Calculated properties

Q: What does DFT (PBEsol) give for Ba3SrCu4O6 [P1, triclinic]?
A: The formation energy referenced to the C2/m phases of Ba2Cu2O3 and Sr2Cu2O3 is 2.777 meV/atom.